DFT results

crystal; symmetry; functional; result
tetragonal BaAgGe₃; #107; rev-vdW-DF2; lowest optical phonon at the zone centre (negative if imaginary) 72.93 cm⁻¹
orthorhombic NbMoGe₂; #44; PBEsol; "density of states within about 0.2 eV of the Fermi level 0.638 states/eV per atom; mean Fermi velocity 3.018 10⁵ m/s; shear modulus (Hill average) 70.16 GPa; Young's modulus (Hill average) 185.8 GPa; Drude plasma energy (mean over directions) 3.401 eV; resistivity times mean free path, ρλ (mean over directions) 15.69 10⁻¹⁶ Ω m²"